Simulation summary

tin(IV) sulfide (space group P-6m2) by r2SCAN+D3(BJ) (remark: doubtful) => extinction coefficient at 589 nm 0.585
Li4CdN2 (space group C2/m), -2.4% biaxial strain in the (0001) plane by MN15-L (remark: doubtful) => extinction coefficient at 589 nm 0.426
Cr4NiGaC2 (space group P-6m2), uniaxially strained by +1.5% along [11-20] by GGA-PBEsol (remark: doubtful: two programs disagree under PBEsol) => extinction coefficient at 589 nm 3.877
Au2CdGeS4 (space group Pmn2_1), with the lattice vectors of Ag2CdGeS4 by GGA-PBEsol (remark: doubtful) => extinction coefficient at 589 nm 0.412
dichromium boride (space group I4/mcm), uniaxially strained by +2% along [001] by GGA-PBEsol (remark: doubtful: two programs disagree under PBEsol) => extinction coefficient at 589 nm 3.812
HfCoC2 (space group P4/nmm) by GGA-PBEsol (remark: doubtful: two programs disagree under PBEsol) => extinction coefficient at 589 nm 2.836, extinction coefficient at 193 nm 2.135
tungsten monocarbide (space group P4/nmm) by GGA-PBEsol (remark: doubtful: two programs disagree under PBEsol) => extinction coefficient at 589 nm 3.833, extinction coefficient at 193 nm 2.083
Al7N2P5 (space group I-4m2) by GGA-PBEsol (remark: doubtful) => extinction coefficient at 589 nm 0.207
HfAg5 (space group P4/mmm) by r²SCAN (remark: doubtful) => extinction coefficient at 589 nm 3.976
Lu3ScSb4 (space group Pm-3m), uniaxially strained by -1.5% along [111] by rMS-RPBEl (remark: doubtful) => extinction coefficient at 589 nm 2.120
SrBi2O6 (space group P-31m) by GGA-PBEsol (remark: doubtful: two programs disagree under PBEsol) => extinction coefficient at 589 nm 0.260
ZrNb2Ti3Ge2Si (space group Amm2) by GGA-PBEsol (remark: doubtful: two programs disagree under PBEsol) => extinction coefficient at 589 nm 3.116